Simulation summary

compound; case; method; remark; result
dissociation of adsorbed Mo(NH2)Cl3 into adsorbed Mo(NH2)Cl2 and Cl on Mo/N-terminated β-Mo2N(001); -; rev-vdW-DF2; -; "Mo-Cl distance in the transition state (breaking bond) 2.94 Å; magnitude of the transition state's imaginary frequency (rigid slab) 104 cm-1; net Bader charge on the adsorbate in the transition state -1.32 e; zero-point correction to the forward barrier -0.02 eV"
the reaction MoO2Cl2* + B* → MoO2Cl* + BCl* on Mo(110) precovered with 23.2 B per nm²; 1.12 nm² cell; rev-vdW-DF2; the barrier may be far too high, as the path may not begin at the reactant's lowest pose; "Mo-Cl distance in the transition state (breaking bond) 2.42 Å; Cl-B distance in the transition state (forming bond) 2.01 Å; magnitude of the transition state's imaginary frequency (rigid slab) 37 cm-1; net Bader charge on the adsorbate in the transition state 0.40 e; zero-point correction to the forward barrier -0.06 eV"
MoCl* dissociation into Mo* and Cl* on O-precovered, Si-terminated tetragonal MoSi2(112) (12.1 O/nm²); cell cross-section 1.24 nm^2; rev-vdW-DF2; "the layer has a lower arrangement that the search missed; the saddle has no imaginary mode on a rigid slab; the surface itself rearranges; the layer rearranges into a higher form than its reference, and a lower one may exist; may include a further rebuilding of the surface"; "Mo-Cl distance in the transition state (breaking bond) 3.15 Å; net Bader charge on the adsorbate in the transition state -0.35 e; zero-point correction to the forward barrier -0.01 eV"